DFT results

crystal	case	method	remark	initial-state O 1s binding energy relative to the average for oxygen in the defect-free film [eV]	change in the atom's initial-state O 1s binding energy on introducing the defect [eV]
reduced-density amorphous InGaZnO₄ (ρ = 5.24 g cm⁻³)	O atom (bonded to 2 In and 2 Zn; 3.43 Å from the defect) at interstitial H (charge +1; as a hydroxyl; nearest metals Zn at 2.5 Å, Zn at 2.6 Å, Zn at 2.6 Å, In at 2.7 Å and In at 3.2 Å)	r²SCAN	not checked against measurements; a learned potential made the glass; includes a lasting rearrangement of the glass; without the cell's charged background, about 0.2 eV higher per unit of positive charge; with the core hole its sign may differ	0.43	0.11